DFT results

- TaTiCo3Cu (space group R3m): HSE06 (remark: doubtful: the cells may be in different spin or electronic states, so their differences needn't come from the stated change) DOS near EF (about ±0.2 eV) 0.593 states/eV per atom
- MoRu3Co2 (space group P-6m2): LDA DOS near EF (about ±0.2 eV) 1.201 states/eV per atom, spin polarization ratio near the Fermi energy 3.94 %, largest on-site spin moment 0.844 μB, magnetocrystalline anisotropy energy (MAE, easy axis positive) 0.008 meV per atom, magnetocrystalline anisotropy energy density (positive for an easy axis) 0.098 MJ/m³, orbital contribution to the magnetic moment of the most magnetic element 0.055 μB
- CrB (space group Cmcm), shear strain of +1.5% between the [001] and [010] directions: LDA DOS near EF (about ±0.2 eV) 0.645 states/eV per atom, ⟨vF⟩ 3.505 10⁵ m/s, strain energy 1.390 meV per atom, shear stress 3.721 GPa
- TiWInC (space group P63mc): MVS DOS near EF (about ±0.2 eV) 0.369 states/eV per atom
- TiSnS2Se2 (space group Cm): r2SCAN-L DOS near EF (about ±0.2 eV) 0.216 states/eV per atom
- NiIr3Ga4 (space group Im-3m): BEEF-vdW DOS near EF (about ±0.2 eV) 0.611 states/eV per atom
- PdAu6Al (space group I4/mmm): r2SCAN+D3(BJ)-ATM DOS near EF (about ±0.2 eV) 0.279 states/eV per atom
- Ni2CoAl3 (space group P4/mmm), in the unit cell of Pt2CoAl3: PBEsol+SOC DOS near EF (about ±0.2 eV) 0.492 states/eV per atom
- Rb2WClI2Br3 (space group Fmm2), +1% uniaxial strain along [100], other dimensions held: PBEsol DOS near EF (about ±0.2 eV) 1.117 states/eV per atom, strain energy 0.265 meV per atom, uniaxial stress σ (positive in tension) 0.184 GPa
- TaNi3 (space group P63/mmc): SG4 DOS near EF (about ±0.2 eV) 0.509 states/eV per atom
- beta-TiIr (space group Pm-3m): HSE06 DOS near EF (about ±0.2 eV) 0.771 states/eV per atom, ⟨vF⟩ 7.246 10⁵ m/s
- TiNbGa2As2 (space group P4mm), in the unit cell of TiNbSi2As2: PBEsol DOS near EF (about ±0.2 eV) 0.446 states/eV per atom, polycrystalline shear modulus in the Voigt-Reuss-Hill approximation 78.40 GPa, Hill-averaged Young's modulus 203.3 GPa, elastic stiffness constant C11 250.0 GPa, elastic stiffness constant C12 159.0 GPa, elastic stiffness constant C13 105.9 GPa
- Ag3Cu2NiIn2 (space group R3m): r2SCAN DOS near EF (about ±0.2 eV) 0.285 states/eV per atom
- Ni3AuS (space group Pm-3m): r2SCAN+rVV10 (remark: doubtful) DOS near EF (about ±0.2 eV) 0.568 states/eV per atom
- Cu8SnGe (space group P422), uniaxial [110] strain of -0.5%: PBEsol DOS near EF (about ±0.2 eV) 0.278 states/eV per atom, strain energy 0.119 meV per atom, uniaxial stress σ (positive in tension) -0.561 GPa
- Zr2Ta3NbN2 (space group P4mm), +0.8% biaxial strain parallel to (001): PBEsol+SOC DOS near EF (about ±0.2 eV) 0.635 states/eV per atom
- full-Heusler HfNi2Sn: PBEsol DOS near EF (about ±0.2 eV) 0.527 states/eV per atom, ⟨vF⟩ 3.990 10⁵ m/s, polycrystalline shear modulus in the Voigt-Reuss-Hill approximation 54.21 GPa, Hill-averaged Young's modulus 147.1 GPa, elastic stiffness constant C11 209.9 GPa, elastic stiffness constant C12 152.0 GPa
- Y3PdLi2 (space group P4/mmm): MS-PBEl DOS near EF (about ±0.2 eV) 0.918 states/eV per atom
- ZrCrCu (space group P4/nmm): MS-PBEl (remark: not the ground state; doubtful) DOS near EF (about ±0.2 eV) 1.107 states/eV per atom
- Ag3Al5 (space group Cm): HISS DOS near EF (about ±0.2 eV) 0.217 states/eV per atom
- Nb2Pt3 (space group P3m1), at a pressure of 12 GPa: r2SCAN DOS near EF (about ±0.2 eV) 0.791 states/eV per atom
- FeCo2PtN (space group P4/mmm), +1% biaxial strain in the (001) plane: PBEsol DOS near EF (about ±0.2 eV) 0.878 states/eV per atom, spin polarization ratio near the Fermi energy -61.99 %, largest on-site spin moment 2.556 μB, orbital contribution to the magnetic moment of the most magnetic element 0.034 μB, strain energy 3.430 meV per atom, average in-plane normal stress (+ tensile, − compressive) 4.949 GPa
- Cu2FeAlO4 (space group P-3m1): WC DOS near EF (about ±0.2 eV) 0.454 states/eV per atom, spin polarization ratio near the Fermi energy -99.67 %, largest on-site spin moment 0.988 μB
- Zr3Ge (space group Pm-3n), in the unit cell of Nb3Ge: PBEsol DOS near EF (about ±0.2 eV) 1.181 states/eV per atom, polycrystalline shear modulus in the Voigt-Reuss-Hill approximation 70.55 GPa, Hill-averaged Young's modulus 191.4 GPa, elastic stiffness constant C11 378.9 GPa, elastic stiffness constant C12 143.9 GPa, elastic stiffness constant C44 49.49 GPa
- In2PAs (space group P4/mmm): r2SCAN DOS near EF (about ±0.2 eV) 0.520 states/eV per atom, ⟨vF⟩ 6.377 10⁵ m/s
- TiPtNiGa (space group F-43m): LAK DOS near EF (about ±0.2 eV) 0.767 states/eV per atom, ⟨vF⟩ 3.051 10⁵ m/s
- NbMoCo3Al3 (space group Pmm2): PBEsol DOS near EF (about ±0.2 eV) 0.925 states/eV per atom, spin polarization ratio near the Fermi energy -21.58 %, largest on-site spin moment 1.041 μB
- Ti2Rh4Ni2B (space group I4/mmm), -1% uniaxial strain along [110]: HSE06 DOS near EF (about ±0.2 eV) 0.463 states/eV per atom, strain energy 0.741 meV per atom, uniaxial stress σ (positive in tension) -2.112 GPa
- Zr3Rh2PdAl3 (space group P-62m): r2SCAN DOS near EF (about ±0.2 eV) 0.443 states/eV per atom
- Ir2Co3Ag (space group P3m1): optB88-vdW DOS near EF (about ±0.2 eV) 1.210 states/eV per atom, spin polarization ratio near the Fermi energy -10.32 %, largest on-site spin moment 1.696 μB
- AuInOSe (space group P4mm): r2SCAN DOS near EF (about ±0.2 eV) 0.319 states/eV per atom
- MnPdNi (space group C2/m), at 2.5 GPa: PBEsol DOS near EF (about ±0.2 eV) 0.949 states/eV per atom, spin polarization ratio near the Fermi energy 3.51 %, largest on-site spin moment 3.448 μB